DFT results

Calculations on NiAu₂Sn₄(001) [C2/m, No. 12] (11.5 Å thin film) with PBEsol yield a surface energy σ of 0.98 J/m2.
Calculations on the (100) surface of ScCoBN [P4/nmm] (4.9 Å film) with PET-OMat-S (machine-learned potential) yield a surface energy σ of 2.17 J/m2.
With MACE-MPA-0 (machine-learned potential), we obtain for Sr₂CaP₄(010) [Fdd2, No. 43] (8.6 Å thin film) a surface energy σ of 0.60 J/m2.
With HSE06, we obtain for Cs₂HOCl(010) [P2₁/m, No. 11] (9.3 Å thin film) a surface energy σ of 0.14 J/m2.
Calculations on Sc₄Zr(110) [I4/m, No. 87] (15.2 Å thin film) with PBEsol yield a surface energy σ of 1.38 J/m2.
Calculations on MgZn₃O₄(100) [I4/mmm, No. 139] (6.4 Å thin film) with HSE06 yield a surface energy σ of 0.76 J/m2.
With HSE06, we obtain for LaPd₂GeSb(110) [P4/nmm, No. 129] (6.7 Å thin film) (remark: doubtful: it includes the strain energy of another functional's geometry) a surface energy σ of 1.18 J/m2.
With r2SCAN, we obtain for Pd₂CuSn₄(0001) [R-3m, No. 166] (9.0 Å thin film) a surface energy σ of 0.78 J/m2.
With r2SCAN, we obtain for CuFeSb(100) [P4/nmm, No. 129] (7.7 Å thin film) a surface energy σ of 1.15 J/m2.
Calculations on Zn₂GaPN₄(100) [I-4, No. 82] (8.9 Å thin film) with PET-MAD-S 1.6 (machine-learned potential) yield a surface energy σ of 2.89 J/m2.
Calculations on HfPdNi(110) [I4mm, No. 107] (9.3 Å thin film) with PET-OMat-S (machine-learned potential) yield a surface energy σ of 1.52 J/m2.
With HISS, we obtain for Zr₂PtGa₂(100) [P4/mbm, No. 127] (9.7 Å thin film) (remark: doubtful: it includes the strain energy of another functional's geometry) a surface energy σ of 2.21 J/m2.
Calculations on Rh₂Ge(100) [Pnma, No. 62] (10.8 Å thin film) with HSE06 (remark: doubtful: it includes the strain energy of another functional's geometry) yield a surface energy σ of 1.98 J/m2.
Calculations on Ga₃AlN₂As₂(010) [Cm, No. 8] (8.9 Å thin film) with r²SCAN+SOC (remark: doubtful: it includes the strain energy of another functional's geometry) yield a surface energy σ of 0.02 J/m2.
With PET-MAD-S 1.6 (machine-learned potential), we obtain for Ti₂MoCu(110) [P4/mmm, No. 123] (6.7 Å thin film) a surface energy σ of 2.36 J/m2.
With HSE06, we obtain for MnBiS₂Br(100) [C2/m, No. 12] (18.7 Å thin film) (remark: not the ground state) a surface energy σ of 0.33 J/m2.
Calculations on Te(001) [Pm-3m, No. 221] (16.2 Å thin film) with r²SCAN+SOC (remark: doubtful: it includes the strain energy of another functional's geometry) yield a surface energy σ of 0.20 J/m2.
With optB88-vdW, we obtain for the (10-10) surface of TaAu5 [P-62m] (8.5 Å film) (remark: doubtful: it includes the strain energy of another functional's geometry) a surface energy σ of 1.63 J/m2.
With PET-MAD-S 1.6 (machine-learned potential), we obtain for RuPdGa₂(110) [P4/mmm, No. 123] (6.5 Å thin film) a surface energy σ of 1.55 J/m2.
Calculations on KAlS₂(001) [C2/c, No. 15] (7.6 Å thin film) with LDA (remark: doubtful: it includes the strain energy of another functional's geometry) yield a surface energy σ of 0.66 J/m2.
With HSE06, we obtain for Ba₃Pd₄Zn₄(001) [I-43m, No. 217] (7.9 Å thin film) (remark: doubtful: it includes the strain energy of another functional's geometry) a surface energy σ of 0.77 J/m2.
With PBEsol+D3(BJ), we obtain for K₂Sn₃Te₅(010) [C2/m, No. 12] (9.0 Å thin film) (remark: doubtful: it includes the strain energy of another functional's geometry) a surface energy σ of 0.50 J/m2.
Calculations on HfTi₄C₂N₃(001) [C2/m, No. 12] (4.8 Å thin film) with PET-OMAD-S (machine-learned potential) yield a surface energy σ of 2.92 J/m2.
Calculations on the (100) surface of YTaAl [P4/nmm] (6.1 Å film) with r²SCAN+SOC (remark: doubtful: it includes the strain energy of another functional's geometry) yield a surface energy σ of 1.80 J/m2.